Calculated properties

[DFT-r2SCAN] ThMnAl (Imma, no. 74), (121) surface (remark: on (121), next to Mn and Th): energy of CH4's fragments side by side in r2SCAN = -0.56 eV
[r2SCAN+rVV10, against HSE06's band edges] Pb₂Se₅ (P1, no. 1), Hᵢ: defect's deepest level, from the nearer band edge = 0.09 eV, defect's donor level, below the conduction-band bottom = 0.62 eV, defect's acceptor level, above the valence-band top = 0.09 eV, formation energy of interstitial H⁺ at the valence-band top = 0.82 eV
[r2SCAN+U] MgMnTi₂O₆ (R3, no. 146): bulk modulus = 177 GPa
[DFT-r2SCAN] HfTiSb (I4/mmm, no. 139): volume = 20.1 Å³ per atom